Ni(CO)4 adsorbed on the CH3-precovered (5.3 nm⁻²), Al/Ni-terminated NiAl(110) surface, cell cross-section 0.94 nm^2; rev-vdW-DF2; shortest bond from adsorbate Ni to surface Ni: 2.52 Å; shortest bond from adsorbate Ni to surface Al: 2.67 Å; shortest bond from adsorbate C to surface Ni: 1.79 Å; longest Ni-C bond length within the adsorbate: 2.16 Å; longest C-O bond length within the adsorbate: 1.18 Å